Calculated properties

formula; symmetry; system; functional; volume [Å3/atom]
TiAg2; I4/mmm; at 9 GPa; PET-OMat-S (machine-learned potential); 16.2
La2Li3Ag; R-3m; -; DFT (PBEsol); 23.0
Cd5S2Se2Te; I-4m2; -; r2SCAN meta-GGA; 28.6
TaNiAl2; I4/mmm; -; DFT (PBEsol); 14.5